Calculations on a Ga atom (with a share of the trapped electrons; neighbours O at 1.88, 1.96 and 2.00 Å; nearest metal In at 2.77 Å; 4.32 Å from the defect) at an O vacancy holding one H (charge -1; as H on metal; the missing O was bonded to 1 In and 2 Zn; nearest metals Zn at 1.9 Å, Zn at 1.9 Å, In at 2.5 Å, Zn at 3.0 Å and Ga at 3.1 Å) in amorphous In-Ga-Zn-O (In:Ga:Zn = 1:1:4) with HSE06 ΔSCF on r2SCAN geometries (remark: not checked against measurements; a learned potential made the glass; metals trap two of the electrons, and in HSE06 such forms are almost never as stable as charge +1; includes a lasting rearrangement of the glass; without the cell's charged background, about 0.2 eV higher per unit of positive charge) yield a ΔBE(Ga 2p) relative to the Ga mean in the defect-free film of 0.07 eV.

Calculations on a pair of neutral H and S atoms in vacuum (in the lowest electronic state located) with scalar-relativistic r2SCAN yield a highest occupied molecular orbital (HOMO) energy at r = 0.05 Å of -8.33 eV, a highest occupied molecular orbital (HOMO) energy at r = 0.07 Å of -8.23 eV, a highest occupied molecular orbital (HOMO) energy at r = 0.1 Å of -8.10 eV, a highest occupied molecular orbital (HOMO) energy at r = 0.125 Å of -8.05 eV, a highest occupied molecular orbital (HOMO) energy at r = 0.15 Å of -8.02 eV and a highest occupied molecular orbital (HOMO) energy at r = 0.2 Å of -8.01 eV.

With DFT (r2SCAN), we obtain for Co-site Mn at the Σ11 symmetric tilt grain boundary with (113) boundary plane and [1-10] tilt axis in fluorite CoSi2 (solute on the Co site 1.1 Å away from the interface plane, boundary area of 0.94 nm² per solute atom) (remark: not checked against measurements; the solute relaxes over 1 Å off that site) a solute binding energy relative to a substitutional site in bulk CoSi2, negative if bound of -1.11 eV.

Calculations on an O atom (bonded to 3 In at 2.01 to 2.13 Å) in low-density a-InGaZnO4 (ρ = 4.75 g/cm³) (melt-quench model no. 6, without defects) with r2SCAN with semicore states (remark: such values missed their lab check; a learned potential made the glass) yield a ¹⁷O QCC (C_Q) of 4.43 MHz.